Q: What does DD-PBE0 on HSE06 geometries give for a zirconium-for-hafnium substitution (ZrHf) in ferroelectric orthorhombic hafnia (-1 charge state, S = 1/2, symmetry close to C1) (remark: the electron may be partly the host's own)?
A: The total hafnium spin population is 0.22 electrons, the total oxygen spin population is 0.32 electrons and the total zirconium spin population is 0.46 electrons.